Computed values

## ordered Cd0.5Zn0.5Se0.5S0.5 in P3m1, trigonal
DFT-r2SCAN results
electron mass (in the ab plane): 0.16 m_e
electron mass (along c): 0.14 m_e

## Ca5Mo2N7 in P-1, triclinic
DFT-r2SCAN results
electron mass (at 18° from b): 1.5 m_e
electron mass (at 15° from a): 2.2 m_e
electron mass (at 8° from the normal to the ab plane): 10 m_e

## TlAlThS4 in P2_1/m, monoclinic
r²SCAN+rVV10 results
electron mass (along b): 1.1 m_e
electron mass (at 11° from a): 1.4 m_e
electron mass (at 11° from the normal to the ab plane): 5.6 m_e

## LiZnVO4 in Imma, orthorhombic
DFT-r2SCAN results
electron mass (along a): 4.2 m_e
electron mass (along b): 6.1 m_e
electron mass (along c): 9.1 m_e

## KCuNpS3 in Cmcm
DFT-r2SCAN results
electron mass (along c): 2.6 m_e
electron mass (along a): 2.7 m_e
electron mass (along b): 28 m_e

## Tl2NbBr4F2 in I4/mmm, tetragonal
r²SCAN+rVV10 results
electron mass (in the ab plane): 9.7 m_e
electron mass (along c): 9.8 m_e

## Sn6NbOF15 in Cc
DFT-r2SCAN results
electron mass (along b): 20 m_e

## Cu2Mg(PO4)2 in P1, triclinic
DFT-r2SCAN results
electron mass (at 8° from [10−1]): 42 m_e

## Ca2CrWO6 in P-1, triclinic
r²SCAN+U results
electron mass (at 5° from [110]): 0.52 m_e
electron mass (at 5° from [1−10]): 0.78 m_e
electron mass (normal to the ab plane): 38 m_e

## NaZnCl3 in C2/c
r²SCAN+rVV10 results
electron mass (at 12° from a): 0.44 m_e
electron mass (at 12° from the normal to the ab plane): 0.48 m_e
electron mass (along b): 0.50 m_e

## RbNaRuO3 in C2/c, monoclinic
DFT-r2SCAN results
electron mass (normal to the ab plane): 1.6 m_e
electron mass (along a): 8.8 m_e

## K2NaTaTe4 in I-42m, tetragonal
r²SCAN+rVV10 results
electron mass (in the ab plane): 0.87 m_e
electron mass (along c): 1.0 m_e

## Eu6UO12 in R-3, rhombohedral
DFT-r2SCAN results
electron mass (in the ab plane): 14 m_e
electron mass (along c): 15 m_e

## Na4Sc3AlS8 in R-3m, rhombohedral
DFT-r2SCAN results
electron mass (in the ab plane): 0.37 m_e
electron mass (along c): 7.3 m_e

## K3Lu(PO4)2 in P2_1/m, monoclinic
DFT-r2SCAN results
electron mass (at 2° from [101]): 0.51 m_e
electron mass (across that direction): 0.50 m_e

## K14Fe4O13 in P2_1/c, monoclinic
r²SCAN+U results
electron mass (along b): 0.66 m_e
electron mass (across that direction): 0.58 m_e

## tetragonal Pr2NiO4 in I4/mmm, tetragonal
r²SCAN+U results
electron mass (in the ab plane): 0.43 m_e
electron mass (along c): 0.57 m_e

## NpO2(CO3) in Imm2, orthorhombic
r²SCAN+rVV10 results
electron mass (along a): 31 m_e
electron mass (along c): 46 m_e

## CrP2O7 in P2_1, monoclinic
r²SCAN+U results
electron mass (at 8° from a): 1.9 m_e
electron mass (along b): 10 m_e
electron mass (at 8° from the normal to the ab plane): 32 m_e

## Pb2Mn(BO3)2 in C2/m, monoclinic
r²SCAN+U results
electron mass (at 4° from the normal to the bc plane): 0.37 m_e
electron mass (at 4° from c): 0.58 m_e
electron mass (along b): 0.71 m_e

## Cs4Mg2PbSn in Amm2, orthorhombic
DFT-r2SCAN results
electron mass (along a): 0.27 m_e
electron mass (along b): 0.32 m_e
electron mass (along c): 0.36 m_e

## NaNb2PS10 in C2/c, monoclinic
r²SCAN+rVV10 results
electron mass (along b): 5.4 m_e
electron mass (along c): 20 m_e
electron mass (along a): 28 m_e

## ordered Cs0.5Rb0.5ZnAs in P-3m1, trigonal
r²SCAN+rVV10 results
electron mass (in the ab plane): 0.10 m_e
electron mass (along c): 0.34 m_e

## CdI2-type NiO2
r²SCAN+U+rVV10 results
electron mass (in the ab plane): 0.78 m_e
electron mass (along c): 1.2 m_e